[PBEsol ΔSCF on r2SCAN+rVV10 geometries] amorphous InGaZnO4 surface at a coverage of 6.9 OH per nm², surface Zn atom (bonded to 3 O, and to Cl of the adsorbate; 0.8 Å below the adsorbate-free surface's top heavy atom) beside intact adsorbed Si2Cl6, adsorbate coverage of 0.86 per nm² (remark: its lab check passed, but had no case like this; one small patch, and a learned potential made the glass; the surface is metastable, as it has a lower form; its calibration, in a metal, may not carry over; at best metastable, as a reacted form is lower; a bond of the surface opens): BE(Zn 2p3/2) relative to E_vac of the surface prior to adsorption (single-line experimental calibration) = 1026.60 eV
[HSE06 ΔSCF on r2SCAN+rVV10 geometries] fluorinated wurtzite ZnO(10-10), with 11.9 F per nm², surface Zn atom (bonded to 3 O and F, and to O of the adsorbate; 2.5 Å below the adsorbate-free surface's top heavy atom) beside reacted HCOOH (split into CHO2 (on Zn) and H (on O)), adsorbate coverage of 0.75 per nm² (remark: its lab check passed, but had no case like this; the surface is metastable, as it has a lower form; its calibration, in a metal, may not carry over; other products may be lower): BE(Zn 2p3/2) relative to E_vac of the surface prior to adsorption (single-line experimental calibration) = 1028.64 eV